Crystal, System, Functional, Remark, Segregation energy from an interstitial site in bulk NiAl (negative if bound) [eV]
interstitial C at the Σ5 (310)[001] symmetric tilt grain boundary in CsCl-type NiAl, "most stable interstitial site, one solute atom per 0.78 nm²", DFT (r2SCAN), not checked against measurements, -2.00